Computed values

Q: What does GGA-PBE give for the (001) surface of Sc2AlN3 in Immm (9.2 Å film)?
A: The avg. NN distance rNN is 2.062 angstrom, the slab thickness d between the centres of the outermost atoms is 7.459 angstrom and the minimum interatomic distance is 1.963 angstrom.

Task: estimate the GGA-PBE result for GaBAs2(11-20) surface in #160 (14.9 Å slab).
Answer: avg. NN distance rNN 2.177 angstrom, slab thickness d between the centres of the outermost atoms 14.15 angstrom and minimum interatomic distance 2.059 angstrom

Q: What does GGA-PBEsol give for a (001) slab of zirconium germanide ZrGe in #225 (10.8 Å slab)?
A: The avg. NN distance rNN is 2.666 angstrom, the slab thickness d between the centres of the outermost atoms is 8.505 angstrom and the minimum interatomic distance is 2.630 angstrom.

Q: What does DFT-LDA give for a thin film exposing the (110) face of lead selenide PbSe (t ≈ 15 Å, outermost Pb atoms replaced with Cd)?
A: The avg. NN distance rNN is 2.853 angstrom, the thickness excluding van der Waals radii is 12.86 angstrom and the minimum distance d_min from a substitution site to any atom in the rest of the slab is 2.617 angstrom.